When substitutional N at the O site in amorphous InGaZnO₄ is calculated with HSE06 (relaxed in HSE06) (remark: a learned potential made the glass; not checked against measurements, and a related check on crystals missed), the standard deviation over sites of the effective correlation energy U is 0.52 eV.